DFT results

1. tetragonal Ca1 Co2 Zr1 (space group P4/mmm): HSE06 (remark: doubtful) ΔH_f -0.15 eV per atom
2. tetragonal Ge1 Nb1 Pd1 (space group I4/mmm): vdW-DF-cx ΔH_f -0.46 eV per atom